With r²SCAN+rVV10, we obtain for tetragonal (P42/nmc) ZrO2 with Ho on 18.8% of the cation sites and compensating vacancies on 4.69% of the O sites (stress-free, one quasi-random Zr26Ho6O61 cell) (remark: nearer to cubic than to tetragonal) a mean Born effective charge of Ho of 3.98 e, a mean Born effective charge of Zr of 5.36 e and a mean Born effective charge of O of -2.68 e.